Simulation summary

formula & symmetry & system & functional & remark & result \\
\hline
Li4TeSeO8 & P2221 & - & SOGGA & doubtful: it includes the strain energy of another functional's geometry & heat of formation -1.50 eV atom⁻¹ \\
Ga$_8$NAs$_7$ & R3 & - & r2SCAN & - & theoretical band gap E$_g$ 0.00 eV \\
ScBiFe2O6 & R3 & - & r²SCAN+rVV10 & doubtful: it includes the strain energy of another functional's geometry & heat of formation -2.08 eV atom⁻¹ \\
Ca$_2$YAg(110) surface & P4mm & 5.2 Å film & r²SCAN+SOC & - & average DOS within approximately ±0.2 eV of the Fermi level 0.906 states/eV per atom \\
Hf$_3$Te$_2$ & I4/mmm & two-dimensional crystal, 2 layers & HISS & - & average DOS within approximately ±0.2 eV of the Fermi level 0.275 states/eV per atom \\
Al$_7$P$_5$As$_2$ & R3m & - & r2SCAN & - & theoretical width of the largest electronic gap close to E$_F$ 1.575 eV; theoretical energy gap between occupied and unoccupied states 1.575 eV \\
Hf$_2$Mn$_3$Ge & P6$_3$/mmc & - & PBEsol & - & length of lattice vector a 4.918 Å; lattice parameter c 8.044 Å; D$_{calc}$ 11.72 g/cc; average nearest-neighbor distance ⟨d$_{NN}$⟩ 2.528 Å; closest atom–atom distance 2.309 Å \\
Na2BSO4F3 & P-1 & N substituting for O (site 2 of 4), 6.25% N & HISS & doubtful & theoretical width of the largest electronic gap close to E$_F$ 4.341 eV \\